Calculated properties

* amorphous SiO2 with 4.1 OH per nm², reaction Ru(cymene)(chd) → Ru(cymene)* + chd (with further changes of bonds; Ru(cymene)(chd) = (1,3-cyclohexadiene)(p-cymene)ruthenium), 1.45 nm² cell: r2SCAN+rVV10 (remark: this method missed its lab check on barriers; a lower path may exist; one patch of a glass that a learned potential made; other bonds change too; the products lie above the transition state; the saddle may be that of another motion; the slab has a lower form) activation barrier (from the adsorbed state) 1.73 eV, transition-state energy (relative to the separated reactants) 0.45 eV
* clean Si(001)-2×1 at an in-plane strain of −1.5%, reaction AsH3(g) → AsH2* + H* (dissociative adsorption) at the two atoms of one dimer (bare Si and bare Si), 2.29 nm² cell: HSE06-D3(BJ)//r2SCAN+rVV10 (remark: r2SCAN+rVV10 missed its lab check on barriers) activation barrier (from the adsorbed state) 0.69 eV, transition-state energy (relative to the separated reactants) -0.53 eV, reverse barrier 2.05 eV